{"compound": "OH-terminated amorphous Al₂O₃ (7.2 OH nm⁻²)", "system": "reaction O-H* + WF6 → O-WF5* + HF at a full inhibitor layer of bis(dimethylamino)dimethylsilane (bound by SiMe2(NMe2)2 + H* → SiC4H12N* + C2H7N; 1.8 per nm²), at a gas pressure of 10 Pa, in a 1.11 nm² simulation cell", "method": "transition-state theory on HSE06-D3(BJ)//r²SCAN+rVV10", "remark": "not checked against measurements; from a constrained structure, not a true saddle; one patch of a glass that a learned potential made; the slab has a lower form; the top may be a constrained point on the way into the layer; with estimated vibrations", "log10 of net reaction events per site per second at 250 °C, disregarding competing reactions": -1.6, "log10 of net reaction events per site per second at 400 °C, disregarding competing reactions": -1.2, "log10 of net reaction events per site per second at 550 °C, disregarding competing reactions": -0.8}
{"compound": "amorphous SiO2 with 4.1 OH per nm²", "system": "reaction [CH3O3S]* + Ru(EtCp)2 → EtCp* + [CH3O3S]Ru(EtCp) (Ru(EtCp)2 = bis(ethylcyclopentadienyl)ruthenium) at a full inhibitor layer of methanesulfonic acid (bound by MeSO3H + OH* → CH3SO3* + H2O; 3.4 per nm²), 1.45 nm² cell, gas at 10 Pa", "method": "transition-state theory on rev-vdW-DF2//r²SCAN+rVV10", "remark": "not checked against measurements; from a constrained structure, not a true saddle; one patch of a glass that a learned potential made; the constraint may raise the top; the slab has a lower form; with estimated vibrations", "log10 of net reaction events per site per second at 150 °C, disregarding competing reactions": -39.9, "log10 of net reaction events per site per second at 250 °C, disregarding competing reactions": -32.9, "log10 of net reaction events per site per second at 350 °C, disregarding competing reactions": -28.1}
{"compound": "pristine W(110)", "system": "reaction MoOCl4 → MoOCl3* + Cl* at a full inhibitor layer of 3-hexyne (bound by hexyne → C6H9* + ½ H2; 3.4 per nm²), less one molecule per cell,, at a gas pressure of 10 Pa, in a 1.48 nm² simulation cell", "method": "transition-state theory on r²SCAN+rVV10", "remark": "not checked against measurements; from a constrained structure, not a true saddle; with estimated vibrations", "log10 of net reaction events per site per second at 250 °C, disregarding competing reactions": 4.2, "log10 of net reaction events per site per second at 400 °C, disregarding competing reactions": 4.1, "log10 of net reaction events per site per second at 550 °C, disregarding competing reactions": 4.1}
{"compound": "bare TiN(100)", "system": "reaction Ru(tmm)(CO)3 → Ru(tmm)(CO)2* + CO* (Ru(tmm)(CO)3 = tricarbonyl(trimethylenemethane)ruthenium) at a full inhibitor layer of butanethiol (bound by BuSH → C4H9S* + ½ H2; 5.6 per nm²), less one molecule per cell,, 1.78 nm² cell, gas at 10 Pa", "method": "transition-state theory on rev-vdW-DF2//r²SCAN+rVV10", "remark": "not checked against measurements; a structure isn't fully relaxed; an upper limit; from a constrained structure, not a true saddle; the final products' energy is unknown; the inhibitors move aside, over an unknown barrier; the reference layer relaxed to a lower form; the true top may be higher; with estimated vibrations", "log10 of net reaction events per site per second at 150 °C, disregarding competing reactions": -32.1, "log10 of net reaction events per site per second at 250 °C, disregarding competing reactions": -26.4, "log10 of net reaction events per site per second at 350 °C, disregarding competing reactions": -22.5}
{"compound": "pristine Ru(0001)", "system": "reaction Ru(acac)2(CO)2 → Ru(acac)2(CO)* + CO* (Ru(acac)2(CO)2 = bis(acetylacetonato)dicarbonylruthenium), at a gas pressure of 10 Pa, in a 1.57 nm² simulation cell", "method": "transition-state theory on optB88-vdW//r²SCAN+rVV10", "remark": "r2SCAN+rVV10 missed its lab check on sticking probabilities; the adsorbed molecule has a nearly broken bond; the product can fall back, so it assumes a further step that takes 1 s", "log10 of net reaction events per site per second at 150 °C, disregarding competing reactions": 0.7, "log10 of net reaction events per site per second at 250 °C, disregarding competing reactions": 0.8, "log10 of net reaction events per site per second at 350 °C, disregarding competing reactions": 0.9, "log10 of net reaction events per site per second at 450 °C, disregarding competing reactions": 0.9}
{"compound": "β-Si₃N₄(0001) with 6.0 OH/nm² and 6.0 NH/nm²", "system": "reaction O-H* + MoO2Cl2 → O-MoO2Cl* + HCl at a full inhibitor layer of (dimethylamino)trimethylsilane (bound by SiMe3(NMe2) + H* → SiC3H9* + C2H7N; 2.0 per nm²), less one molecule per cell,, at a gas pressure of 10 Pa, in a 1.50 nm² simulation cell", "method": "transition-state theory on HSE06-D3(BJ)//r²SCAN+rVV10", "remark": "not checked against measurements; the slab has a lower form; with estimated vibrations", "log10 of net reaction events per site per second at 250 °C, disregarding competing reactions": 1.4, "log10 of net reaction events per site per second at 400 °C, disregarding competing reactions": 1.1, "log10 of net reaction events per site per second at 550 °C, disregarding competing reactions": 0.9}
{"compound": "pristine Mo(110)", "system": "reaction [CHO2]* + Mo(CO)6 → [CHO2]Mo(CO)5* + CO at a full inhibitor layer of HCOOH (bound by HCOOH → CHO2* + ½ H2; 7.2 per nm²), less one molecule per cell,, at a gas pressure of 10 Pa, in a 1.54 nm² simulation cell", "method": "transition-state theory on r²SCAN+rVV10", "remark": "not checked against measurements; with estimated vibrations", "log10 of net reaction events per site per second at 150 °C, disregarding competing reactions": -10.3, "log10 of net reaction events per site per second at 250 °C, disregarding competing reactions": -8.7, "log10 of net reaction events per site per second at 350 °C, disregarding competing reactions": -7.6}
{"compound": "pristine Cu(111)", "system": "reaction Ru(EtCp)2 → C14H17Ru* + H* (by C-H scission; Ru(EtCp)2 = bis(ethylcyclopentadienyl)ruthenium) at a full inhibitor layer of butanethiol (bound by BuSH → C4H9S* + ½ H2; 6.1 per nm²), at a gas pressure of 10 Pa, in a 1.48 nm² simulation cell", "method": "transition-state theory on rev-vdW-DF2//r²SCAN+rVV10", "remark": "not checked against measurements; a surface atom is drawn up, over an unknown barrier; from a constrained structure, not a true saddle; the final products' energy is unknown; with estimated vibrations", "log10 of net reaction events per site per second at 150 °C, disregarding competing reactions": -34.5, "log10 of net reaction events per site per second at 250 °C, disregarding competing reactions": -28.0, "log10 of net reaction events per site per second at 350 °C, disregarding competing reactions": -23.6}
{"compound": "hydroxylated monoclinic ZrO2(-111), with 4.5 bridging OH per nm²", "system": "reaction O-H* + HfCl4 → O-HfCl3* + HCl at a full inhibitor layer of aniline (bound by aniline + OH* → C6H6N* + H2O; 2.3 per nm²), less one molecule per cell,, 1.33 nm² cell, gas at 10 Pa", "method": "transition-state theory on r²SCAN+rVV10", "remark": "not checked against measurements; from a constrained structure, not a true saddle; the separated products may be too high; the true top may be higher; with estimated vibrations", "log10 of net reaction events per site per second at 150 °C, disregarding competing reactions": 2.1, "log10 of net reaction events per site per second at 250 °C, disregarding competing reactions": 3.9, "log10 of net reaction events per site per second at 350 °C, disregarding competing reactions": 4.1}
{"compound": "OH-terminated amorphous HfO₂ (6.7 OH nm⁻²)", "system": "reaction SiPh(OMe)3 → SiPh(OMe)2* + OMe* (SiPh(OMe)3 = trimethoxy(phenyl)silane), at a gas pressure of 10 Pa, in a 1.19 nm² simulation cell", "method": "transition-state theory on HSE06-D3(BJ)//r²SCAN+rVV10", "remark": "r2SCAN+rVV10 missed its lab check on sticking probabilities; a lower path may exist; a proton moves first, over the path's highest saddle; includes a surface proton's move; one patch of a glass that a learned potential made; other bonds change too; the product can fall back, so it assumes a further step that takes 1 s", "log10 of net reaction events per site per second at 150 °C, disregarding competing reactions": 0.5, "log10 of net reaction events per site per second at 250 °C, disregarding competing reactions": 0.1, "log10 of net reaction events per site per second at 350 °C, disregarding competing reactions": -2.5, "log10 of net reaction events per site per second at 450 °C, disregarding competing reactions": -4.4}